With r2SCAN+rVV10, we obtain for orthorhombic NiTe5 [Cmmm, orthorhombic] a states at Fermi level with spin-orbit coupling of 0.40 per eV per atom. Calculations on cubic Ba4SrTa3O12 [Im-3m, cubic] with r2SCAN yield an interband ε2 (0.5 eV) of 0.42, an interband ε2 (0.75 eV) of 0.00, an interband ε2 (1 eV) of 0.00, an interband ε2 (1.25 eV) of 0.13, an interband ε2 (1.5 eV) of 0.80 and an interband ε2 (2 eV) of 0.22.